Computed values

With DD-PBE0 on HSE06 geometries, we obtain for a selenium-for-carbon substitution (SeC) in 4H-CSi (4H polytype, charge +1, spin 1/2, on the hexagonal site of C, about Cs symmetry, nucleus: C with 4 Si at 1.84 to 1.89 Å, 1.84 Å from the atom with the most spin, mean of 2 alike) an isotropic ¹³C hyperfine coupling constant of 19.2 MHz, a ¹³C anisotropic hyperfine parameter b (A∥ = a + 2b) of 1.74 MHz and a local spin population from Voronoi analysis of 0.025 electrons.

Calculations on Be on C's site next to Sn on C's site in C (Fd-3m) (charge +1, spin 1/2, about Cs symmetry, nucleus: C with 4 C at 1.53 to 1.55 Å, 2.36 Å from the atom with the most spin, mean of 2 alike) with r²SCAN on HSE06 geometries (remark: in a test radical the isotropic part was over 25% off the all-electron value) yield an isotropic ¹³C hyperfine coupling constant of 9.50 MHz and a ¹³C anisotropic hyperfine parameter b (A∥ = a + 2b) of 2.67 MHz.